When the neutral Hg_S defect in Hg2SSe in P-4m2 (32-atom supercell) is calculated with DFT (PBEsol) (remark: doubtful), the net spin magnetic moment per cell is 0.202 μB and the maximum local spin moment is 0.009 μB. When the neutral V_Ge defect (next to 3 Ge and 1 Sn) in SnGe3 in P63mc (32-atom supercell) is calculated with DFT (PBE), the net spin magnetic moment per cell is 0.001 μB and the maximum local spin moment is 0.000 μB.